[rev-vdW-DF2] elementary step Al(C₂H₅)F₂* → AlF₂* + C₂H₅* on the Al-terminated D0₂₃-ZrAl₃(110) slab: Al-C bond length in the transition state (breaking bond) = 2.59 Å, ν‡ (magnitude of the imaginary frequency, fixed slab) = 55 cm^-1, q_Bader(ads) at the TS = -1.34 e, ZPE correction to Ea,fwd = -0.01 eV
[rev-vdW-DF2] the reaction Al(CH2CHCH2)(N(CH3)2)* → Al(N(CH3)2)* + CH2CHCH2* on Al-terminated Ni2Al3(10-11) (remark: the barrier may be too low, as DFT didn't follow the whole path): Al-C bond length in the transition state (breaking bond) = 2.98 Å, ν‡ (magnitude of the imaginary frequency, fixed slab) = 16 cm^-1, q_Bader(ads) at the TS = -1.14 e, ZPE correction to Ea,fwd = 0.01 eV